Computed values

1. orthorhombic SnGeSi (space group #44), under biaxial strain of +1.6% in the (100) plane: DFT-PBE volume 27.1 Å³/atom
2. monoclinic ordered Ge0.5Si2.5N4 (space group #6), under biaxial strain of +1.5% in the (001) plane: GFN1-xTB (tight binding) volume 11.8 Å³/atom